Simulation summary

When the aqueous cleavage of the Sn-O bond of Sn(CH3)(OH)2-OSn(OH)2CH3 (a cluster model of a tin-oxo resist) by two HF (3 further explicit waters, etchant at 1 mol/L, its parts already together, a path on which the metal first binds the new group) is calculated with ωB97M-V/SMD//B3LYP-D4 (remark: this method missed its lab check; includes the metal's uptake of water; the metal may hold too few waters; forms with a further bridge, which can be much lower, were left out), the Gibbs energy of the fourth intermediate relative to the separated reactants (with the bond whole and a new group other than water on the metal, 25 °C) is -66.4 kJ/mol, the Gibbs energy at 25 °C of the fifth transition state, in which the tin–oxygen bond breaks, measured from the separate reactants is -37.7 kJ/mol and the product-complex free energy at 25 °C, referenced to the free reactants is -47.7 kJ/mol.
When aqueous-phase scission of the silicon–oxygen bond in SiF3-OSiH3 (a molecular model for SiO2) by the H2PO4⁻ ion (associative attack at 1 molar etchant, with 3 more water molecules included explicitly) is calculated with ωB97M-V/C-PCM//B3LYP-D4 (remark: this method missed its lab check), the Gibbs free energy of the fourth intermediate (adduct) relative to the separated reactants at 25 °C is -11.1 kJ/mol, the Gibbs energy at 25 °C of the fifth transition state, in which the silicon–oxygen bond breaks, measured from the separate reactants is 2.6 kJ/mol and the product-complex free energy at 25 °C, referenced to the free reactants is -6.6 kJ/mol.